Simulation summary

[PET-MAD-S 1.6 (machine-learned potential)] ordered InP₀.₂As₀.₈(112̄0) surface in R3m, 6.4 Å film: surface energy σ = 0.65 J/m²
[PBE] Zn₄SnSiO₈ in F4̄3m, neutral H interstitial defect (Hᵢ), 28-atom cell: largest atomic shift in the host crystal = 0.424 Å
[PBEsol] ordered MgS₀.₅Se₀.₅(112̄0) surface in R3̄m, 3.8 Å film: conduction band minimum below the vacuum level = 3.47 eV
[PBEsol] ZrO₂ (zirconium(IV) oxide) in P4₂/nmc, neutral Zr monovacancy (V(Zr)), 48-atom cell: average outward displacement of the defect's nearest neighbors = 0.087 Å, largest atomic shift in the host crystal = 0.191 Å
[PBEsol] Pd₂Al₃ in C2/m, neutral Al monovacancy (V(Al)) (11-fold site), under -1.5% of biaxial strain in the (11-20) plane, 30-atom cell, Al-rich (remark: doubtful): energy of formation = 2.51 eV
[LDA] ordered Sn₀.₂₅Si₀.₂₅Ge₀.₅(1 1 0) surface in I4̄2d, 4.2 Å film, hydrogen-capped: computed smallest direct gap = 2.038 eV
[PBE] ZrTaC2 in R-3m, (11-20) surface, 4.8 Å film: work function φ = 3.78 eV
[HSE06@PBE] GaS in P63mc, sheet, 2 layers: computed smallest direct gap = 3.075 eV [measured: bulk GaS (P63/mmc): smallest direct gap = 2.8 eV (298 K, approximate one-photon absorption edge)]
[LDA] ZrSSe in P3m1, As-on-Se substitution (As(Se)), 1 in 9: computed electronic gap between occupied and empty levels = 0.000 eV
[PBE] HfOs in R3̄m, neutral Hf monovacancy (V(Hf)), under +2% of biaxial strain in the (111) plane, 32-atom cell: density of electronic states g(E) within roughly 0.4 eV on either side of the Fermi level = 0.337 states/eV per atom
[PBEsol] Ti₂CN(112̄0) surface in R3̄m, 6.0 Å film: density of electronic states g(E) within roughly 0.2 eV on either side of the Fermi level = 0.539 states/eV per atom
[PBEsol] WGe2SiO8 in Cmm2: unit-cell edge length a = 6.195 Å, b-axis lattice constant = 6.271 Å, unit-cell parameter c = 5.980 Å
[PBE] ordered AlP₀.₅As₀.₅ in P3m1: computed smallest direct gap = 1.854 eV
[LDA] ordered InAs₀.₂₅Sb₀.₇₅ in Amm2: highest zone-center phonon frequency of the computed cell = 201.7 1/cm
[r2SCAN] Ga₃As₂Sb in P3m1, Se-on-Sb substitution (Se(Sb)) (site 1 of 2), 1 in 6: unit-cell edge length a = 4.120 Å, unit-cell parameter c = 20.16 Å, mean dopant–neighbour distance over the 4 closest atoms = 2.569 Å, volume change per atom = -0.271 %
[PBE] NaCl-type tin antimonide(0 0 1) surface, 6.2 Å film (remark: doubtful): density of electronic states g(E) within roughly 0.2 eV on either side of the Fermi level = 0.475 states/eV per atom